DFT results

## W in contact with AlSb(110)
r2SCAN results
specific interfacial energy: 1.69 J/m2

## VPt2 on c-BN(001)
r2SCAN results
specific interfacial energy: 3.75 J/m2

## IrSn in contact with β-Ga$_2$O$_3$(100)
r2SCAN results
specific interfacial energy: 1.21 J/m2

## LaCu$_2$ in contact with 4H-SiC(0001)
r2SCAN results
specific interfacial energy: 1.29 J/m2

## TiN on β-Ga2O3(001)
r2SCAN results
specific interfacial energy: 0.95 J/m2

## IrSn in contact with ZnO(10$\bar{1}$0)
r2SCAN results
specific interfacial energy: 1.16 J/m2

## V3Rh on Si(001)
r2SCAN results
specific interfacial energy: 0.49 J/m2

## TiNi$_2$Ga in contact with diamond(111)
r2SCAN results
specific interfacial energy: 3.04 J/m2

## Ti$_2$N in contact with AlGaAs$_2$(001)
r2SCAN results
specific interfacial energy: 0.71 J/m2

## Rh2Si on InAs(001)
r2SCAN results
specific interfacial energy: 1.11 J/m2

## ErZn$_{12}$ in contact with 6H-SiC(000$\bar{1}$)
r2SCAN results
specific interfacial energy: 1.89 J/m2

## CoIn2 on InAs(001)
r2SCAN results
specific interfacial energy: 0.27 J/m2

## Ta$_3$B$_4$ in contact with InGaAs$_2$(110)
r2SCAN results
specific interfacial energy: 1.94 J/m2

## YGa$_2$ in contact with InAlP$_2$(001)
r2SCAN results
specific interfacial energy: 0.02 J/m2

## Lu$_5$Si$_3$ in contact with 4H-SiC(000$\bar{1}$)
r2SCAN results
specific interfacial energy: 1.77 J/m2

## Hf$_2$Ni in contact with Ge(111)
r2SCAN results
specific interfacial energy: -0.12 J/m2

## Gd$_3$Si$_5$ in contact with Si(110), with P segregation
r2SCAN results
specific interfacial energy: 0.72 J/m2

## ScPd$_2$Ga in contact with InAlP$_2$(001)
r2SCAN results
specific interfacial energy: 0.45 J/m2

## Mo$_2$C in contact with ZnO(10$\bar{1}$0)
r2SCAN results
specific interfacial energy: 1.92 J/m2

## Ti$_5$Si$_3$ in contact with CdSe(10$\bar{1}$0)
r2SCAN results
specific interfacial energy: 0.45 J/m2

## RhO$_2$ in contact with InAlP$_2$(001)
r2SCAN results
specific interfacial energy: -4.54 J/m2

## LaRu2 on diamond(001)
r2SCAN results
specific interfacial energy: 3.82 J/m2

## Hf2Si on Si(111), with segregated La
r2SCAN results
specific interfacial energy: 0.52 J/m2

## VRh in contact with AlN(0001)
r2SCAN results
specific interfacial energy: 1.97 J/m2

## ZrNi2Ga on Si(111)
r2SCAN results
specific interfacial energy: -0.32 J/m2

## RhBi in contact with β-Ga$_2$O$_3$(001)
r2SCAN results
specific interfacial energy: 1.61 J/m2

## CoSi in contact with Si(100), with P segregation
r2SCAN results
specific interfacial energy: 1.34 J/m2

## HfIr3 on 3C-SiC(110)
r2SCAN results
specific interfacial energy: 1.62 J/m2

## Y$_2$Au in contact with AlSb(001)
r2SCAN results
specific interfacial energy: -0.34 J/m2

## TaSi$_2$ in contact with Si(111), with Zn segregation
r2SCAN results
specific interfacial energy: 1.79 J/m2

## MoB on SiGe(110)
r2SCAN results
specific interfacial energy: 1.49 J/m2

## RhSi on Si(110), with segregated Al
r2SCAN results
specific interfacial energy: 0.95 J/m2